| formula | symmetry | case | method | remark | result |
|---|---|---|---|---|---|
| Y4SbAsSe2 | P2/m, No. 10 | Y_i×, 32-atom supercell | HSE06 | - | density of electronic states g(E) within roughly 0.4 eV on either side of the Fermi level 0.350 states/eV per atom |
| Mg2InN | R-3m, No. 166 | Va_Mg×, 28-atom supercell | SOGGA | doubtful | density of electronic states g(E) within roughly 0.4 eV on either side of the Fermi level 0.257 states/eV per atom |
| Ba3ZrRu2O9 | P6_3/mmc, No. 194 | Cr_Ru, substituted fraction x = 1/4 | HSE06 | doubtful: the cell isn't fully relaxed | density of electronic states g(E) within roughly 0.4 eV on either side of the Fermi level 0.014 states/eV per atom; net μ_spin per cell 2 μ_B; maximum local spin moment 2.490 μ_B |
| Ti2WMoTe8 | P-6m2, No. 187 | Va_Te× (site 1 of 4), 48-atom supercell | vdW-DF-cx | - | density of electronic states g(E) within roughly 0.4 eV on either side of the Fermi level 0.378 states/eV per atom |
| A15 Mo3Ir | - | Hf_Mo, Hf doping level: 8.33% | r2SCAN+D3(BJ)-ATM | doubtful | density of electronic states g(E) within roughly 0.4 eV on either side of the Fermi level 1.037 states/eV per atom |
| IrAl3 | P6_3/mmc, No. 194 | - | MS2 | - | density of electronic states g(E) within roughly 0.4 eV on either side of the Fermi level 0.227 states/eV per atom |
| Ba2PdCuAl6 | R-3m, No. 166 | Ca_Ba, substituted fraction x = 1/8 | r²SCAN | - | density of electronic states g(E) within roughly 0.4 eV on either side of the Fermi level 0.270 states/eV per atom |
| Zr5Sn3 | P6_3/mcm, No. 193 | Sb_Sn, substituted fraction x = 1/12 | SOGGA | - | density of electronic states g(E) within roughly 0.4 eV on either side of the Fermi level 0.685 states/eV per atom |